Q: What does PET-OMat-S+D3(BJ) (machine-learned potential) give for monoclinic Sb2Ga2S5Se (space group C2)?
A: The cell volume per atom is 24.5 Å3/atom.

Task: estimate the SevenNet-0 (machine-learned potential) result for tetragonal MnCo3Pt2Ni2 (space group P-4m2).
Answer: cell volume per atom 12.4 Å3/atom

Q: What does HSE give for cubic UNiCu4 (space group F-43m)?
A: The cell volume per atom is 13.6 Å3/atom.

Task: estimate the SCAN result for hexagonal NbAuGa (space group P63/mmc).
Answer: cell volume per atom 16.4 Å3/atom